An O atom (bonded to 2 Ga and 1 Zn; 3.26 Å from the defect) at interstitial H (charge -1; as a hydroxyl; nearest metals Ga at 2.3 Å, Zn at 2.6 Å, In at 2.8 Å, In at 2.8 Å and Zn at 2.9 Å) in amorphous InGaZnO4 of low density (5.53 g/cm³) was studied in r²SCAN (remark: such values missed their lab check; a learned potential made the glass; it may ionize in a larger cell; metals trap two of the electrons, and in HSE06 such forms are almost never as stable as charge +1; includes a lasting rearrangement of the glass), where its quadrupole coupling C_Q of ¹⁷O equals 5.50 MHz and its field-gradient asymmetry η equals 0.10.